intermetallic NiAg2Sn4 [C2/m, No. 12] by r2SCAN+rVV10 -> volume per atom 21.1 Å3/atom